DFT-r2SCAN predicts that Rh3Si4 in Pnma has a bulk modulus K of 196 GPa.